Crystal  Space group  Theory  Solar absorptance at zero transmittance [%]  Luminous transmittance T_lum for a 10 nm thin film [%]  Hyperbolic bandwidth [eV]  Average interband ε₂ between 800 and 2500 nm
monoclinic Ag2RuO4  C2/m  r2SCAN meta-GGA  56  41  0.00  23